| Compound | Symmetry | System | Theory | Remark | Result |
|---|---|---|---|---|---|
| bixbyite In<sub>2</sub>O<sub>3</sub> | - | C<sub>O</sub>, charge +3, spin 1/2, about C1 symmetry, nucleus: O with 4 In at 2.16 to 2.24 Å, 3.35 Å from the atom with the most spin | DD-PBE0 on HSE06 geometries | this charge is never the stable one | isotropic ¹⁷O hyperfine constant A<sub>iso</sub> -52.8 MHz; ¹⁷O dipolar hyperfine coupling T (A∥ = a<sub>iso</sub> + 2T) -8.11 MHz; eQV_zz/h at the ¹⁷O nucleus 1.58 MHz; Voronoi spin population of the atom 0.061 electrons |
| In-Ga-Zn oxide (amorphous, 1:4:1 metal atomic ratio) | - | Ga atom (bonded to 4 O; 3.80 Å from the defect) at an O vacancy (charge +2; the missing O was bonded to 2 Ga and 1 Zn; nearest metals Ga at 1.6 Å, Ga at 2.4 Å, Zn at 2.7 Å, Ga at 3.0 Å and Ga at 3.5 Å) | r²SCAN | such values missed their lab check; a learned potential made the glass; includes a lasting rearrangement of the glass; the sign means little, as η is near 1 | nuclear quadrupole coupling constant C_Q of ⁷¹Ga -17.4 MHz; quadrupolar asymmetry 0.96 |
| In-Ga-Zn oxide (amorphous, 3:2:1 metal atomic ratio) | - | O atom (neighbours Ga at 1.80 Å (which has 4 O), In at 2.15 Å (6 O), In at 2.22 Å (6 O); 2.6 Å from the defect) at an O vacancy (charge 0; the missing O was bonded to 1 In, 2 Ga and 1 Zn; nearest metals Ga at 1.8 Å, In at 1.8 Å, Zn at 2.5 Å, Ga at 2.5 Å and Ga at 3.5 Å) | r2SCAN with a full core hole | such values missed their lab check; a learned potential made the glass | defect-induced shift of the same atom's O K-edge onset 0.08 eV; change in oxygen K-edge X-ray absorption centroid energy from that of the same atom without the defect 0.05 eV |
| non-crystalline Ga-Zn oxide of metal composition Ga:Zn = 1:1 | - | O atom (neighbours Ga at 1.83 Å (which has 5 O), Ga at 1.90 Å (5 O), Zn at 2.18 Å (6 O)), defect-free, quenched sample 4, 1 eV broadening, energy scale calibrated to ZnO's measured peak | LAK with a full core hole on r2SCAN geometries | such values missed their lab check; a learned potential made the glass | O K-edge XANES onset energy at σ = 0.25 Mb 532.30 eV; center of mass of the O K-edge XAS spectrum between 528 and 548 eV 538.57 eV; X-ray absorption peak energy E<sub>p</sub> (O K edge, 1st of 2 peaks) 534.4 eV; position of the 2nd of 2 oxygen K-edge absorption peaks 541.2 eV |
| rhombohedral perovskite LaAlO<sub>3</sub> | - | Va<sub>La</sub>-Si<sub>Al</sub>, in its lowest form at each charge | DD-r2SCAN | rough, as the host's stress is far from linear; not checked against measurements | Ω<sub>rel</sub> for q = -1 with E<sub>F</sub> at the valence-band maximum -5.9 Å³; relaxation volume for q = -1, E<sub>F</sub> at the CBM -4.5 Å³ |
| monoclinic HfO2 | P21/c | La on Hf's site, charge -1 | r2SCAN + T-matrix | not checked against measurements; the defect's scattering is probably a little low; a charged defect's resonance can depend on the cell's size; the host's anharmonic force constants fit less well than usual | lowest-lying phonon scattering resonance frequency, phase-shift derived, sharp or broad 6.6 THz |
| In-Ga-Zn oxide (amorphous, 1:3:6 metal atomic ratio) | - | O atom (bonded to 1 Ga and 3 Zn; 3.20 Å from the defect) at an O vacancy with one H 3.6 Å away (charge -1; as H on metal; the missing O was bonded to 4 Zn; the metals nearest to the vacant site are Zn at 1.6 Å, In at 1.6 Å, Zn at 1.9 Å, Zn at 3.3 Å and Zn at 3.5 Å) | LAK on r2SCAN geometries | such values missed their lab check; a learned potential made the glass; metals trap two of the electrons, and in HSE06 such forms are almost never as stable as charge +1 | oxygen-17 quadrupolar coupling C_Q 3.25 MHz |
| interstitial H in amorphous In-Ga oxide (In:Ga = 1:2) | - | 180-atom sample no. 8 | HSE06 (relaxed in HSE06) + transition-state theory with r2SCAN prefactors | a learned potential made the glass; the activation energy is too high, to judge by measurements | base-10 logarithm of the diffusivity prefactor D<sub>0</sub> in cm²/s in the +1 charge state, 100–400 °C -0.9 |
| In-Ga-Zn oxide (amorphous, 2:1:3 metal atomic ratio) | - | Zn atom (with a share of the trapped electrons; neighbours O at 1.90 and 2.01 Å; nearest metal In at 2.55 Å; 1.17 Å from the defect) at an O vacancy (charge 0; the missing O was bonded to 1 In and 2 Zn; nearest metals Zn at 1.2 Å, In at 1.8 Å, Zn at 2.5 Å, Zn at 3.3 Å and Zn at 3.3 Å) | r²SCAN | such values missed their lab check; a learned potential made the glass | nuclear quadrupole coupling constant C_Q of ⁶⁷Zn 44.4 MHz; quadrupolar asymmetry 0.56 |
| the gas-phase protolysis MoH(NH2)Cp2 + NH3 → Mo(NH2)2Cp2 + H2 | - | - | PW6B95-D3(BJ)//ωB97X-D3(BJ) | the same calculation in ωB97M-V missed its lab check on activation energies | singlet TS enthalpy relative to isolated reactants (T = 298 K) 190.2 kJ/mol |
| elementary step Al(CH<sub>3</sub>)<sub>3</sub>Cl* + * → Al(CH<sub>3</sub>)<sub>2</sub>Cl* + CH<sub>3</sub>* on Al-terminated NiAl(100) | - | - | rev-vdW-DF2 | - | d(Al–C) at the transition state for the bond being cleaved 2.36 angstrom; abs(ν<sub>imag</sub>) at the TS, rigid slab 35 cm-1; total net Bader charge of the adsorbed species in the TS geometry -1.21 e; zero-point energy contribution to the forward activation barrier -0.01 eV |
| the reaction Cu(Cp)* + O* → Cu(cyclo[CCHCHCHCH])* + OH* on Cu(111) | - | - | r2SCAN+rVV10//rev-vdW-DF2 | this method puts whole depositions too far uphill; an adsorbate's ring lies on the surface, and has nearly left its metal | reaction energy relative to isolated adsorbed species, without coadsorbate interactions 0.03 eV |
| bare (110) face of InAs | - | surface In atom (bonded to 3 As, and to N of the adsorbate; 0.2 Å below the adsorbate-free surface's top heavy atom) beside the adsorbed product of the step NH3 → NH2* + H* (NH3 dissociates at a bond to H), coverage 0.64 per nm² | PBEsol ΔSCF on r2SCAN+rVV10 geometries | its lab check passed, but had no case like this; its calibration, in a metal, may not carry over; the product may have lower forms | BE(In 3d5/2) relative to E<sub>vac</sub> of the surface prior to adsorption (single-line experimental calibration) 448.67 eV |
| surface reaction Si<sub>2</sub>H<sub>6</sub>_ad → SiH<sub>3</sub>SiH<sub>2</sub>_ad + H_ad on Si-terminated TaSi<sub>2</sub>(10-12) in the presence of 7.9 coadsorbed Br per nm² | - | 1.53 nm² cell | harmonic transition-state theory on rev-vdW-DF2 | this method missed its lab check on clean surfaces' barriers; the layer has a lower arrangement that the search missed; the saddle has no imaginary mode on a rigid slab; the surface itself rearranges; the layer rearranges into a higher form than its reference, and a lower one may exist; may include a further rebuilding of the surface; DFT didn't follow the whole path | log₁₀ of the reaction probability per gas-surface collision at 300 °C, without blocking by the layer -11.3 |
| rearranged form of amorphous InGaZnO4 with OH, then modified (added HF: 6.9 per nm²) | - | recoil ejection of GaF2 from the surface, kick along the outward normal to the group GaF2 as a whole, which has 2 Ga-O bonds to the surface and whose Ga lies 1.08 Å below the highest atom, 1.16 nm² cell at 0 K, one trajectory after a recoil of 11.92 eV | r2SCAN molecular dynamics | a learned potential made the glass | outward z-displacement of GaF<sub>2</sub> at time 151.3 fs 3.51 angstrom |
| perovskite KTaO3 with 4 Na for K in 8 formula units | - | one quasi-random cell, stress-free, space group Pmm2 | HSE06 on r2SCAN+rVV10 geometries | not checked against measurements; functionals give different space groups | theoretical band gap 3.71 eV |
| substitutional N on an O site near the amorphous HfO<sub>2</sub>/amorphous InGaZn<sub>4</sub>O<sub>7</sub> interface | - | 4.0 Å into the amorphous InGaZn4O7 from interface 2, at a site bonded to 1 Ga + 2 Zn | r²SCAN | one site in one model; includes a wider rearrangement of the stack; not converged with the cell's size; an unsure charge correction; the same calculation in HSE06 missed its lab check | effective correlation energy U (negative for negative-U behavior), charge state +4 -0.75 eV |
| bare Pd(111) surface | - | surface Pd atom (bonded to 9 Pd, and to C of the adsorbate; 0.1 Å above the adsorbate-free surface's top heavy atom; one of 4 alike) beside the adsorbed product of the step CoCp(CO)2 → Co(C5H5)(CO)* + CO*, coverage 0.95 per nm² | r2SCAN ΔSCF on r2SCAN+rVV10 geometries | its lab check passed, but had no case like this; may be in another magnetic state; the product may have lower forms | Pd 3d5/2 binding energy (referenced to the Fermi level, calibrated to one measured line) 335.55 eV; Pd 3d5/2 relative binding energy (substrate line set to zero) 0.46 eV; Pd 3d5/2 initial-state shift vs. the substrate line -0.02 eV; ΔBE_final(Pd 3d5/2) vs. substrate peak 0.48 eV |
| MoP | P-6m2 | dissolved Si, rich limits set by the pure elements or spontaneous vacancies, ignoring other compounds | RPBE on r2SCAN geometries | the same calculation in r2SCAN missed its lab check; this route is in doubt | activation energy for Mo-vacancy-mediated diffusion at equilibrium under Mo-rich conditions, referenced to the most stable site 9.24 eV; P-rich equilibrium activation enthalpy of diffusion via V_Mo, with its most stable site as the zero of energy 5.48 eV |
| bare a-Al<sub>2</sub>O<sub>3</sub> | - | surface O atom (bonded to 3 Al; 1.3 Å below the adsorbate-free surface's top heavy atom) beside intact adsorbed acetic acid, coverage 0.90 per nm² | r2SCAN on r2SCAN+rVV10 geometries | one small patch, and a learned potential made the glass; at best metastable, as a reacted form is lower | atoms-in-molecules (AIM) charge on O in the ground state -1.64 e; final-state Bader charge of O, including the core-hole charge -0.92 e |
| gas-phase conversion of RuCl2(CO)3 to Ru(HCOO)Cl(CO)3 via protonolysis by HCOOH with release of HCl | - | - | CCSD(T)//ωB97X-D3(BJ) | the same calculation in ωB97M-V missed its lab check on activation energies; its basis overbinds saddles with such heavy atoms, so the barrier is probably too low | singlet TS enthalpy relative to isolated reactants (T = 298 K) -41.4 kJ/mol |
| cubic Y<sub>2</sub>O<sub>3</sub> | - | H<sub>i</sub>-Zr<sub>Y</sub>, charge -1, spin 1/2, on the Y site with 6 O at a mean 2.28 Å, about C1 symmetry | r2SCAN on HSE06 geometries | - | integrated spin density summed over all H sites 0.00 electrons; integrated spin density summed over all O sites 0.37 electrons; integrated spin density summed over all Y sites 0.22 electrons; integrated spin density summed over all Zr sites 0.41 electrons |
| adsorbate-free Si(100) with tilted dimers in a p(2×2) arrangement | - | band of the C-H stretch of CH3 bonded to N (mixed with the antisymmetric C-H stretch of CH3 bonded to N; the higher in wavenumber of 2 such; one mode per cell) at the reacting site after the step HfCp(NMe2)3 → Hf(C5H5)(NMe2)2* + NMe2*, 1.2 nm² cell | GGA-PBEsol | not checked against measurements; the product may have lower forms; rough, from few k-points | IR band intensity per simulation cell (sum over both field directions parallel to the surface) 71 km/mol |
| tetragonal (P42/nmc) HfO2 with La on 6.25% of the cation sites and H on 3.12% of the anion sites | - | stress-free, one quasi-random Hf30La2O62H2 cell | GGA-PBEsol | the same calculation in r2SCAN+rVV10 missed its lab check; the tetragonal cell is distorted, and is tetragonal only on average | one third of the trace of the static dielectric tensor at fixed strain 38.2; smallest principal static relative permittivity, strain-clamped 29.8; intermediate principal low-frequency dielectric constant at constant strain, ionic plus electronic 39.6; largest principal static relative permittivity ε^S 45.2 |